According to HSE, Ca2YbRuO6 [P21/c] has a computed bandgap of 2.46 eV.